First-principles data

When HfO2:La,W (12.5 and 6.25 cat%, respectively) in the monoclinic P21/c phase (fully relaxed Hf26La4W2O64 supercell, one special quasi-random structure) is calculated with DFT-r2SCAN (remark: the monoclinic phase is strongly distorted), the mean static permittivity (at fixed strain) is 25.3, the lowest principal static permittivity (at fixed strain) is 18.1, the middle principal static permittivity (at fixed strain) is 27.7 and the highest principal static permittivity (at fixed strain) is 30.2.
We ran HSE06 (partly with r2SCAN force constants) + T-matrix and Boltzmann transport on an interstitial B atom in diamond-cubic germanium [#227] (+1 charge state, 1 × 10²⁰ defects per cm³, excluding phonon scattering by free carriers) (remark: the same calculation in r2SCAN missed its lab check on dopants that give free carriers; from a small supercell, whose images affect the defect strongly) and found that its reduction of the lattice thermal conductivity at 300 K is 31 % and its added thermal resistivity at 300 K is 6.7 m K/kW.
We ran DFT-r2SCAN on an interstitial Cl atom in YAl3 [#194] (remark: not checked against measurements) and found that its formation energy relative to that of Cl's most stable site (extreme Al-rich limit, where a native defect costs no energy) is 0.74 eV, its formation energy relative to that of Cl's most stable site (extreme Y-rich limit, where a native defect costs no energy) is 1.63 eV and its formation energy relative to that of Cl's most stable site (chemical potentials midway between their two extremes) is 1.04 eV.
We ran DD-PBE0 on HSE06 geometries on Mg on Si's site next to a vacancy of Si in 4H-SiC [P63mc] (4H polytype, charge +1, spin 3/2, on the quasi-cubic site of Si and the quasi-cubic site of Si, about C1 symmetry, nucleus: C with 3 Si at 1.84 to 1.86 Å, with the most spin, mean of 2 alike) (remark: a state with opposed spins is lower; the ground state is unsure) and found that its isotropic ¹³C hyperfine coupling a is 33.4 MHz, its axial ¹³C hyperfine coupling b (A∥ = a + 2b) is 20.6 MHz and its net spin on the atom (in its Voronoi cell) is 0.724 electrons.